Calculated properties

According to HISS, ordered PtPdNiAl0.5Ga0.5 [Pmmm] (2 + 2 superlattice) (remark: doubtful: the k-mesh, or the interpolation on it, may be too coarse) has a density of states within about 0.4 eV of the Fermi energy of 0.186 states/eV per atom and a spin polarization near the Fermi level of -7.41 %.
According to TM, TaVNi6 [Pmm2] (1 + 1 superlattice) (remark: doubtful: it includes the strain energy of another functional's geometry) has an enthalpy of formation of -0.28 eV/atom.
At the SOGGA level, IrGe [P63/mmc] shows a bulk modulus B0 of 217 GPa.
At the GGA-PBEsol level, a two-dimensional crystal of MnSeTe (two layers, turned 180°, Se over Se) shows a magnetic moment of 0.99 Bohr magnetons per atom.
At the evGW@r2SCAN level, SnGeSe4 [I-4] (3 + 3 superlattice) shows an absorption edge at α = 10 μm⁻¹ of 3.281 eV, a reflectance R at λ = 589 nm of 20.64 %, an index of refraction n for 589 nm light of 2.665, an extinction coefficient κ (λ = 589 nm) of 0.000, an index of refraction n for 193 nm light of 2.002 and an extinction coefficient κ (λ = 193 nm) of 2.143.
At the HSE level, ordered Sc0.5In0.5N [Pmm2] (3 + 3 superlattice) shows a computed band-gap energy of 2.05 eV.
At the GGA-PBEsol level, Nb2NiPtGe2 [Pmc21] (1 + 1 superlattice) shows an atomic volume of 14.8 Å³ per atom.
According to r2SCAN-L, Ca4Pt4AlCd [Pmmn] (2 + 2 superlattice) has a density of states within about 0.4 eV of the Fermi energy of 0.419 states/eV per atom.
According to r2SCAN+D3(BJ), a sheet of Sb2S2Te (two layers, turned 180°, S over S) has a computed minimum direct energy gap of 1.241 eV.
According to SevenNet-0 (machine-learned potential), NbNi2 [Immm] has a shear modulus (VRH average) of 46.69 GPa, an E_Hill of 131.6 GPa, a highest Γ-point phonon frequency of the simulation cell of 238.9 1/cm, a Hill-averaged Poisson ratio of 0.409, a polycrystalline longitudinal sound velocity of 5.864 km/s and a transverse elastic wave velocity in the polycrystal of 2.299 km/s.
At the MS1 level, ordered TlAlPSb0.5As0.5 [Pmm2] (1 + 1 superlattice) (remark: doubtful: the gap is so narrow that the bands may be inverted) shows an effective mass of electrons of 0.04 m_0.
At the HSE level, CdSnSe [Cmme] (remark: doubtful: it includes the strain energy of another functional's geometry) shows an enthalpy of formation of -0.19 eV/atom.
According to LDA, AgAlS2 (silver thioaluminate) [P3m1] (remark: doubtful: it includes the strain energy of another functional's geometry) has an enthalpy of formation of -0.83 eV/atom.
According to SevenNet-0 (machine-learned potential), Cr6CuPt [Pm-3] (1 + 1 superlattice) has an enthalpy of formation of 0.02 eV/atom.
At the HSE level, AgAlGaS3Br [Pm] (2 + 2 superlattice) shows an orientationally averaged effective hole mass (harmonic average) of 0.949 m_0.
According to PET-MAD-S 1.6 (machine-learned potential), ordered Ba0.5Sr0.5CuGe2 [Amm2] (1 + 1 superlattice) has a shear modulus (VRH average) of 40.27 GPa, an E_Hill of 99.83 GPa, a highest Γ-point phonon frequency of the simulation cell of 235.6 1/cm, a Hill-averaged Poisson ratio of 0.240, a polycrystalline longitudinal sound velocity of 4.362 km/s and a transverse elastic wave velocity in the polycrystal of 2.552 km/s.
According to N12, YGe3 [Cmcm] has a computed band-gap energy of 0.00 eV.
According to r2SCAN+rVV10, a sheet of CrSCl (two layers, turned 180°, Cl over Cl) has a max. atomic spin moment ms of 2.919 μ_B and an interlayer binding energy of the bilayer of 0.240 J/m^2.
At the WC level, Sr2InSi [Amm2] (remark: doubtful: it includes the strain energy of another functional's geometry) shows an enthalpy of formation of -0.53 eV/atom.
According to WC, YInN [P3m1] (4 + 4 superlattice) has a computed band-gap energy of 0.00 eV.
According to SevenNet-0 (machine-learned potential), zinc-blende ScN [F-43m] has a shear modulus (VRH average) of 49.88 GPa, an E_Hill of 134.7 GPa, a C11 of 187.8 GPa, a C12 of 130.7 GPa, a C44 of 72.46 GPa and a Hill-averaged Poisson ratio of 0.350.
At the LDA level, NiAs-type aluminium arsenide shows a density of states within about 0.4 eV of the Fermi energy of 0.238 states/eV per atom.
According to HSE, ordered MnAl0.5Ga0.5 [P4/mmm] has a computed band-gap energy of 0.00 eV.
At the HSE level, RuPSe [P21/c] shows a computed band-gap energy of 0.95 eV.
According to r²SCAN, GaPO4 [I-4] has an enthalpy of formation of -2.35 eV/atom. Experiment gives GaPO4 (trigonal, P3121) a formation enthalpy of -1413 kJ/mol.
At the r²SCAN level, Hg3ZnSe2Te2 [P3m1] shows an atomic volume of 30.8 Å³ per atom.
According to GGA-PBEsol, SnPbTe2 [P-3m1] (3 + 3 superlattice) has a density of states within about 0.4 eV of the Fermi energy of 0.204 states/eV per atom.
According to r²SCAN, AgInS2 [R-3m] has a shear modulus (VRH average) of 20.21 GPa, an E_Hill of 55.71 GPa, a C11 of 129.6 GPa, a C12 of 56.19 GPa, a C13 of 53.54 GPa and a C33 of 105.6 GPa.
According to TASK, BaInSnH [P3m1] has an orientationally averaged effective hole mass (harmonic average) of 0.085 m_0.
According to GGA-PBEsol, LaYScGaC [Pmmm] (1 + 1 superlattice) has a density of states within about 0.4 eV of the Fermi energy of 0.596 states/eV per atom.
According to LDA, TiVN2 [R-3m] (1 + 1 superlattice) has a density of states within about 0.4 eV of the Fermi energy of 0.593 states/eV per atom.
According to r²SCAN, AgInSeS [R3m] (1 + 1 superlattice) has an enthalpy of formation of -0.50 eV/atom.